Calculated properties

DFT (PBE) run on InAlNSb in R3m finished: atomic volume = 22.3 Å³ per atom
rigid-ion Morse (force field) run on MgSnSi2O7 in C2 finished: atomic volume = 11.5 Å³ per atom
DFT (PBEsol) run on CaLaPd4Ge4 in C2/m, +3% [010] uniaxial strain finished: distance from Ge to its farthest first-shell neighbor = 2.559 Å, average lateral strain = -0.867 %
SCAN run on zincblende SiGe finished: atomic volume = 21.3 Å³ per atom
r2SCAN meta-GGA run on VNbCSi in R3m, -1.5% equibiaxial strain in (0001), other strain components zero finished: density of electronic states g(E) within roughly 0.2 eV on either side of the Fermi level = 0.893 states/eV per atom, mean Fermi velocity ⟨v_F⟩ = 3.493 10⁵ m/s
PET-OMAD-S (machine-learned potential) run on In3Ga5Sb8 in Pm, +0.5% [001] uniaxial strain finished: atomic volume = 30.9 Å³ per atom
MACE-MPA-0 (machine-learned potential) run on InGa2P3 in C222_1 finished: atomic volume = 22.8 Å³ per atom
DFT (PBEsol) run on LaYRu6Si4 in Pmmm finished: atomic volume = 16.0 Å³ per atom
DFT (PBEsol) run on Cr2MnPt3Ni2 in Cmmm (remark: not the ground state; doubtful) finished: magnetization M = 1.12 μ_B/atom
DFT (PBE) run on Ta2NbSi6 in C222, +2.4% isotropic strain within the (001) plane finished: distance from Nb to its farthest first-shell neighbor = 2.913 Å, out-of-plane strain normal to (001) = -0.776 %
BLYP run on orthorhombic YCrO3 (remark: not the ground state) finished: largest local spin magnetic moment μ_spin = 2.616 μB; vs lab value: ordered moment = 3 μB (orthorhombic perovskite, for Cr, neutron diffraction)
r2SCAN meta-GGA run on W3GeSi5 in Fmm2, at a pressure of 12 GPa (remark: doubtful: the average over energy may be far from the value at the Fermi level itself, and can even change the other way) finished: density of electronic states g(E) within roughly 0.2 eV on either side of the Fermi level = 0.068 states/eV per atom